Simulation summary

Sn2Ir in Fm-3m, (111) surface plane, 3.7 Å film by DFT-LDA (remark: doubtful: it includes the strain energy of another functional's geometry) -> surface energy 0.97 J/m2
ZnCaO2 in R-3m, (11-20) surface plane, 4.8 Å film by BLYP+D3 (remark: doubtful: it includes the strain energy of another functional's geometry) -> surface energy 2.00 J/m2
Pb2CGe in R3m, (11-20) surface plane, 4.1 Å film by DFT (PBE) -> surface energy 0.37 J/m2
chalcopyrite MgSiN2 in I-42d, (110) surface, 6.5 Å film by TPSS (remark: doubtful: it includes the strain energy of another functional's geometry) -> surface energy 2.09 J/m2